{"compound": "ferroelectric orthorhombic HfO₂", "system": "vacancy–Si complex (VO–SiHf), net charge +1, oxygen site of coordination number 4, defect symmetry C1", "method": "DFT (r2SCAN)", "⟨d(Si–O)⟩ over 3 O neighbors of the defect Si [Å]": 1.767, "total magnetic moment (spin contribution) [Bohr magnetons]": 1}
{"compound": "monoclinic ZrO2", "space_group": "P21/c", "system": "Si on Zr's site, charge -1, C1 symmetry", "method": "DFT (r2SCAN)", "⟨d(Si–O)⟩ over 3 O neighbors of the defect Si [Å]": 1.673, "total magnetic moment (spin contribution) [Bohr magnetons]": 1}
{"compound": "theta-Al₂O₃", "system": "vacancy–Si complex (VO–SiAl), net charge 0, oxygen site of coordination number 3, defect symmetry C1", "method": "RPBE at r2SCAN's lattice", "⟨d(Si–O)⟩ over 3 O neighbors of the defect Si [Å]": 1.736}